Crystal; Case; Method; Remark; ΔE_TS (vs. separated reactants) [eV]; Energy barrier with respect to the adsorbed state [eV]; Adsorbed-product state energy with respect to the isolated reactants [eV]; Reaction energy to the fully separated products, referenced to the separated reactants [eV]
OH-terminated amorphous SiO₂ (4.1 OH nm⁻²); "reaction [C2F3O2]* + HfCl4 → Cl* + [C2F3O2]HfCl3 at a full inhibitor layer of CF3COOH (bound by CF3COOH + OH* → C2O2F3* + H2O; 3.4 per nm²), less one molecule per cell,, 1.45 nm² supercell"; rev-vdW-DF2//r2SCAN+rVV10; "not checked against measurements; one patch of a glass that a learned potential made; the slab has a lower form"; 0.52; 1.14; -0.15; 0.20